Calculated properties

At the r²SCAN+rVV10 level, orthorhombic GaZn3AsS3 (Pmm2) shows a formation energy of -0.8 eV per atom.
According to r²SCAN+U, orthorhombic CrAlBeO4 (Pnma) has a density of 4.18 g/cm³ and an energy above competing phases of -5 meV/atom.
At the HSE06 level, tetragonal PaLaO4 (P4/mmm) shows a theoretical least direct gap of 4.12 eV, a density of 8.69 g/cm³ and an energy above competing phases of 45 meV/atom.
At the r²SCAN+rVV10 level, monoclinic Hg2GeSe4 (Pc) shows a magnetic moment of 0.0 μB per atom.
At the r²SCAN level, cubic Ag2Na (331) (Fd-3m) shows a work function of 3.2 eV.
At the Boltzmann equation in PET-MAD, on a structure that the potential relaxed and DFT didn't level, monoclinic AlRb5O4 (P2_1/c) (temperature: 300) shows a mean lattice thermal conductivity at 300 K by the Boltzmann equation in a learned potential of 0.55 W/(m K), a lattice thermal conductivity in its best direction at 300 K by the Boltzmann equation in a learned potential of 0.58 W/(m K), a lattice thermal conductivity in its worst direction at 300 K by the Boltzmann equation in a learned potential of 0.53 W/(m K), a ratio of the best direction's lattice thermal conductivity to the worst's at 300 K by the Boltzmann equation in a learned potential of 1.08, a mean lattice thermal conductivity with one isotope of each element at 300 K by the Boltzmann equation in a learned potential of 0.55 W/(m K) and a mean width of the phonons, as a share of their frequency, at 300 K by the Boltzmann equation in a learned potential of 5.14 %.
At the r²SCAN level, monoclinic Sn3CrZn8O2N10 (010) (Pc) (no spin) shows a surface energy of 0.9 J/m².
According to r²SCAN, cubic LaSr3Ge4O12 (Im-3m) has a density of 6.37 g/cm³, an energy above competing phases of 102 meV/atom, a cohesive energy of 5.41 eV/atom and a states at Fermi level of 0.04 per eV per atom.
At the r²SCAN, with HSE06's ε∞ level, monoclinic RuBaO4 (P2_1/c) shows a static dielectric constant of 13.
According to r²SCAN, ZnGa3 (Pm-3m) has a theoretical band gap of 0.0 eV.
According to r²SCAN+rVV10, monoclinic LaK2SbS4 (C2) (no spin) has a formation energy of -1.5 eV per atom.
At the r²SCAN+rVV10 level, tetragonal SnCa4Te5 (P4/nmm) shows a bulk modulus of 43 GPa.
According to r²SCAN, trigonal Zr2Hf14C9 (P3m1) has a theoretical band gap of 0.0 eV.
At the r²SCAN level, tetragonal CoMo2 (I4/mcm) shows a largest atomic moment of 0.77 μB, a magnetisation of 0.00 T, a size of the spin polarisation at Fermi level of 0.00 % and a lead of parallel spins over the best other order of -12 meV per magnetic atom.
At the Boltzmann equation in the hybrid HSE06 level, KNa5AlAs3 (P-1) shows a share of the lattice thermal conductivity that is tunnelling between modes at 300 K by the Boltzmann equation in HSE06 of 46.13 %, a ratio of the best direction's lattice thermal conductivity to the worst's at 300 K by the Boltzmann equation in HSE06 of 1.37, a lattice thermal conductivity in its worst direction at 300 K by the Boltzmann equation in HSE06 of 0.55 W/(m K), a mean width of the phonons, as a share of their frequency, at 300 K by the Boltzmann equation in HSE06 of 6.36 % and a mean lattice thermal conductivity in HSE06 at 300 K of 0.63 W/(m K).
At the r²SCAN+rVV10, with independent particles level, triclinic Ir2Te5 (P-1) (gap: HSE06, wavelength: 365, period: 100, width: 30, height: 150) shows a film's refractive index n at 365 nm of 3.52 and a film's extinction coefficient k at 365 nm of 2.82.
At the MPB, on r²SCAN with the gap of HSE06 level, orthorhombic AlSi4C4N (Cmc2_1) shows a shortest wavelength at which a waveguide's dispersion is anomalous of 502 nm.
At the perturbation theory (r²SCAN) level, orthorhombic GaRbSb4 (Pnma) (temperature: 600, bands: hse06, carriers: electrons, doping: 19) shows an electronic permittivity, as AMSET was given it of 11.1.
At the Boltzmann equation in PET-OMat, on a structure that the potential relaxed and DFT didn't level, monoclinic Ni5K3O10 (Cm) (temperature: 300) (remark: without scattering by spins) shows a lattice thermal conductivity along b at 300 K by the Boltzmann equation in a learned potential of 3.53 W/(m K) and a lattice thermal conductivity along c at 300 K by the Boltzmann equation in a learned potential of 0.88 W/(m K).
At the HSE06 level, hexagonal NbY2N3 (P6_3/mmc) shows a theoretical band gap of 0.1 eV.
At the r²SCAN level, tetragonal Ga2Ge2As (105) (I4_1/amd) shows a surface energy of 0.7 J/m².
According to HSE06, rhombohedral SnHgAgBa4Sb (R3m) has a theoretical band gap of 0.2 eV.
According to HSE06, trigonal Mg12SeS22 (P-3) has a formation energy of -1.0 eV per atom.
According to r²SCAN+rVV10, rhombohedral BiY4RbTe4 (R3m) has a formation energy of -1.5 eV per atom.
According to r²SCAN, monoclinic Zr4Na3Se7 (C2/m) has a volume of 22 Å³ per atom.
According to HSE06, cubic zirconium oxysulfide has a theoretical band gap of 3.5 eV.
According to AMSET without the carriers' screening of phonons (r²SCAN's bands fitted to HSE06's, with spin-orbit coupling), rhombohedral Pb2SeS (R-3m) (temperature: 900, bands: hse06, carriers: electrons, doping: 19) has a Seebeck coefficient with 10¹⁹ electrons per cm³ at 900 K by AMSET of -203 μV/K, a peak power factor with electrons at 900 K by AMSET of 15.7 μW/(cm K²), a peak power factor with electrons at 900 K by AMSET along the best axis of 15.7 μW/(cm K²), a ratio of the best axis's peak power factor with electrons at 900 K by AMSET to the worst axis's at that doping of 1.0 and a peak figure of merit with electrons at 900 K for an assumed lattice of 0.64.
At the TASK level, monoclinic Mg3Ca2SrLiNa2Sb2PTe3 (Cm) shows a theoretical excess of the least direct gap over the band gap in TASK of 0.30 eV.
At the r²SCAN+rVV10 level, trigonal MgLi2Se2 (P-3m1) shows a formation energy of -1.4 eV per atom.
At the r²SCAN level, tetragonal NbSc4N5 (I4/m) shows a density of 5.13 g/cm³, an energy above competing phases of 36 meV/atom, a cohesive energy of 6.67 eV/atom and a states at Fermi level of 0.25 per eV per atom.
At the r²SCAN level, cubic Al16SiAs15 (I-43m) shows a magnetic moment of 0.0 μB per atom.
At the r²SCAN level, CuVMoO6 (C2) shows a theoretical band gap of 0.0 eV.